PET-OMAD-S (machine-learned potential) predicts that CuRuWTi in P4mm, No. 99 has an E_f of -0.1 eV/atom. HSE06@PBE predicts that MoSrS4 in I4_1/a, No. 88 has a calculated electronic band gap of 1.8 eV.